A neutral vacant Cu site (5-fold site) in RuCu2O5 (C2/m, no. 12) (supercell size: 32 atoms) was studied in DFT (PBEsol), where its mean density of states in a window of roughly ±0.4 eV centred on EF equals 0.570 states/eV per atom.
Within HSEsol, TiCu2Al (Fm-3m) is found to have a mean density of states in a window of roughly ±0.4 eV centred on EF of 0.313 states/eV per atom.
BaPt2As (Fddd) was studied in r2SCAN meta-GGA, where its mean density of states in a window of roughly ±0.4 eV centred on EF equals 0.346 states/eV per atom.
MgRu6As4 (P-6m2, no. 187) was studied in HSE06 hybrid DFT, where its mean density of states in a window of roughly ±0.4 eV centred on EF equals 0.379 states/eV per atom.
Within r2SCAN meta-GGA, a neutral vacant Y site in MgY2Pd3Al4 (P-4m2, no. 115) (supercell size: 40 atoms) is found to have a mean density of states in a window of roughly ±0.4 eV centred on EF of 0.542 states/eV per atom.
Within DFT-LDA, Au8AgZn6 (R-3, no. 148) is found to have a mean density of states in a window of roughly ±0.4 eV centred on EF of 0.273 states/eV per atom.
A Sn atom occupying a Mn lattice site in L21 MnCo2Ge (1 out of 8) was studied in r2SCAN meta-GGA, where its mean density of states in a window of roughly ±0.4 eV centred on EF equals 0.368 states/eV per atom, its spin polarization near the Fermi level equals 51.15 %, its total spin moment ms of the cell equals 37.29 Bohr magnetons and its largest single-site spin moment (m_max) equals 3.359 Bohr magnetons.
Pd2PtNi5 (Cmmm) was studied in r2SCAN meta-GGA, where its mean density of states in a window of roughly ±0.4 eV centred on EF equals 1.155 states/eV per atom, its spin polarization near the Fermi level equals -71.87 % and its largest single-site spin moment (m_max) equals 0.873 Bohr magnetons.
A Zn atom occupying an Al lattice site (site 3 of 3) in MnCo3Al2 (P-3m1, no. 164) (1 out of 12) was studied in HISS, where its mean density of states in a window of roughly ±0.4 eV centred on EF equals 0.298 states/eV per atom, its spin polarization near the Fermi level equals -31.20 %, its total spin moment ms of the cell equals 47.66 Bohr magnetons and its largest single-site spin moment (m_max) equals 3.792 Bohr magnetons.
Within DFT-LDA, O substituting for N (next to 4 Sc and 2 Ti) in Sc2Ti2N3 (P-1) (1 in 15) is found to have a mean density of states in a window of roughly ±0.4 eV centred on EF of 0.412 states/eV per atom.
Neutral interstitial N in In3AlN3P (P3m1, no. 156) (supercell size: 32 atoms) was studied in DFT-LDA, where its mean density of states in a window of roughly ±0.4 eV centred on EF equals 0.137 states/eV per atom.
La5TlS4 (I4/m, no. 87) was studied in DFT (PBEsol), where its mean density of states in a window of roughly ±0.4 eV centred on EF equals 0.495 states/eV per atom.
Within DFT-LDA, PtBiS (P213, no. 198) is found to have a mean density of states in a window of roughly ±0.4 eV centred on EF of 0.442 states/eV per atom.
Within r2SCAN meta-GGA, an Al atom occupying a Ge lattice site (site 1 of 2) in Ni2Ge (P-62m, no. 189) (1 out of 9) is found to have a mean density of states in a window of roughly ±0.4 eV centred on EF of 0.553 states/eV per atom.
A Zr atom occupying a Nb lattice site (site 2 of 3) in Nb5Cr (Cmmm, no. 65) (doped with 10% zirconium) was studied in DFT (PBEsol), where its mean density of states in a window of roughly ±0.4 eV centred on EF equals 1.283 states/eV per atom.
A neutral vacant Rh site (site 2 of 2) in FeRh2Co (I-4m2, no. 119) (supercell size: 32 atoms) was studied in DFT (PBEsol), where its mean density of states in a window of roughly ±0.4 eV centred on EF equals 1.412 states/eV per atom, its spin polarization near the Fermi level equals -2.41 %, its total spin moment ms of the cell equals 34.61 Bohr magnetons and its largest single-site spin moment (m_max) equals 2.632 Bohr magnetons.
Y2Cu3Si (Fmmm, no. 69) was studied in DFT (PBEsol), where its mean density of states in a window of roughly ±0.4 eV centred on EF equals 0.599 states/eV per atom.
Within r2SCAN+rVV10, neutral Hf on the Fe site (16-fold site) in HfFe5 (F-43m, no. 216) (supercell size: 24 atoms) is found to have a mean density of states in a window of roughly ±0.4 eV centred on EF of 0.426 states/eV per atom, a spin polarization near the Fermi level of -14.64 %, a total spin moment ms of the cell of 42.26 Bohr magnetons and a largest single-site spin moment (m_max) of 3.038 Bohr magnetons.
Within r2SCAN meta-GGA, a Pd atom occupying a Co lattice site in SrCo3Ge2 (P6/mmm, no. 191) (1 out of 18) is found to have a mean density of states in a window of roughly ±0.4 eV centred on EF of 0.691 states/eV per atom.
A neutral vacant Ga site (12-fold site) in Zr3IrGa5 (P31m, no. 157) (supercell size: 27 atoms) was studied in DFT (PBEsol), where its mean density of states in a window of roughly ±0.4 eV centred on EF equals 0.418 states/eV per atom.
TiIrRhIn (I-4m2, no. 119) was studied in SCAN+rVV10, where its mean density of states in a window of roughly ±0.4 eV centred on EF equals 0.294 states/eV per atom.
Within SCAN, ScGe (Pnma) is found to have a mean density of states in a window of roughly ±0.4 eV centred on EF of 0.462 states/eV per atom.
Within r2SCAN+SOC, a Hf atom occupying a Ti lattice site (13-fold site) in Ti6FeIn2 (P-62m, no. 189) (1 out of 18) is found to have a mean density of states in a window of roughly ±0.4 eV centred on EF of 1.084 states/eV per atom.
Sn2Si9C (P3m1, no. 156) was studied in DFT (PBEsol), where its mean density of states in a window of roughly ±0.4 eV centred on EF equals 0.172 states/eV per atom.
Within HSE06 hybrid DFT, Tl substituting for Ga in Pt4Zn3Ga (C2/m) (1 in 4) is found to have a mean density of states in a window of roughly ±0.4 eV centred on EF of 0.179 states/eV per atom.
PdAu3 (P63/mmc) was studied in r2SCAN meta-GGA (remark: doubtful), where its mean density of states in a window of roughly ±0.4 eV centred on EF equals 0.330 states/eV per atom.
Within DFT (PBEsol), Pt4NiAl2Co3 (Amm2, no. 38) is found to have a mean density of states in a window of roughly ±0.4 eV centred on EF of 0.944 states/eV per atom, a spin polarization near the Fermi level of -49.71 %, a VRH shear modulus G of 99.73 GPa, a Hill Young's modulus EH of 260.2 GPa, a highest zone-center phonon frequency of the computed cell of 330.0 1/cm and a largest single-site spin moment (m_max) of 1.750 Bohr magnetons.
Within HSE06 hybrid DFT, a Se atom occupying a S lattice site in Sc4S (R-3m, no. 166) (1 out of 7) is found to have a mean density of states in a window of roughly ±0.4 eV centred on EF of 0.969 states/eV per atom.
MnPd6Bi (P4/mmm, no. 123) was studied in HSE06 hybrid DFT, where its mean density of states in a window of roughly ±0.4 eV centred on EF equals 0.419 states/eV per atom, its spin polarization near the Fermi level equals -8.57 % and its largest single-site spin moment (m_max) equals 4.499 Bohr magnetons.
Within r2SCAN+rVV10, Zr3NiCu2Al3 (P31m, no. 157) is found to have a mean density of states in a window of roughly ±0.4 eV centred on EF of 0.516 states/eV per atom.
V substituting for Ti (6-fold site) in Ti2Ni (Fd-3m) (1 in 16) was studied in DFT (PBEsol), where its mean density of states in a window of roughly ±0.4 eV centred on EF equals 1.496 states/eV per atom.
KNaTc2Cl12 (R-3m) was studied in DFT-LDA, where its mean density of states in a window of roughly ±0.4 eV centred on EF equals 0.850 states/eV per atom.